Q: What does PBE0 give for Cs replacing Fr in Fr$_2$LiAlF$_6$ [P$\bar{3}$m1] (1 in 6) (remark: doubtful: the cell isn't fully relaxed)?
A: The calculated widest gap near the Fermi level is 9.341 eV and the calculated gap between filled and empty levels is 9.341 eV.

Q: What does r²SCAN+rVV10 give for CrPd$_{12}$Bi$_3$ [P4/mmm]?
A: The density of states within about 0.4 eV of the Fermi level is 0.577 states/eV per atom, the spin polarisation near the Fermi level is 29.11 % and the largest spin moment on one atom is 3.670 μB.

Q: What does r2SCAN give for Mo substituting for Si in Mg2SiO4 [Cmc21] (1 in 6)?
A: The net spin moment of the cell is 2 μB.

Task: estimate the HSE06 result for a CoNiCuAl$_3$(110) slab [P4mm] (6.1 Å film).
Answer: magnetic moment 0.23 μB/atom